Calculated properties

At the r2SCAN+rVV10 level, the (212) surface of CaB3O3(OH)5·H2O (P-1) (ending in H over OH (out of BO3H3), CaOH2 (out of CaBO3H2), half a plane of O, H, half a plane of O, BO2 (out of CaBO3H2), BO, BO3H3, 2 H, BO2H2 (out of BO3H3), BO, CaBO3H2, 2 O and H) shows an E_surf of 0.56 J/m2.